Q: What does LAK on r2SCAN geometries give for InSb (F-43m) with Tl on 3.12% of the In sites (4.5×10²⁰ cm⁻³) (periodic array of neutral dopants, at the undoped r2SCAN+rVV10 lattice, no spin-orbit coupling) (remark: not checked against measurements)?
A: The number of mobile carriers per dopant in the bands of the host is 0.00.

Task: estimate the r2SCAN meta-GGA result for GaAlAs<sub>2</sub>:Se (P-4m2, [Se] = 6.8×10²⁰ cm⁻³, 3.12% of As sites) (ordered alloy, neutral dopants in a periodic supercell, undoped r2SCAN lattice parameters, without SOC) (remark: the same calculation in HSE06 missed its lab check; the sampled k-points may miss some valleys).
Answer: Fermi energy measured from the top of the valence band 1.898 eV, optical band gap widening 0.383 eV, m*<sub>opt</sub> (electrons) 0.326 mₑ and unscreened plasma frequency 1.70 eV

Task: estimate the rev-vdW-DF2 result for the band of the antisymmetric Ti-Cl stretch of Cl bonded to Ru and Ti (one mode per cell) at the reacting site after the step TiCl3* → TiCl2* + Cl* (earlier: TiCl4 dissociates at its bond to Cl) on pristine Ru(0001) slab (1.0 nm² per periodic cell) (remark: such values missed their lab check in r2SCAN+rVV10; the product may have lower forms).
Answer: harmonic vibrational wavenumber ν̃ 373 cm^-1

Q: What does r2SCAN+rVV10 give for ZnO (wurtzite), Ga content 12.5% of cation sites, compensating cation vacancies 6.25% of cation sites (no applied stress, one quasirandom Zn<sub>39</sub>Ga<sub>6</sub>O<sub>48</sub> supercell, single-domain homogeneous reversal by way of the h-BN-type structure) (remark: not checked against measurements)?
A: The ferroelectric switching energy barrier is 62.6 meV per formula unit and the ΔE(reversed − initial), same dopant site occupancy is 6.9 meV per formula unit.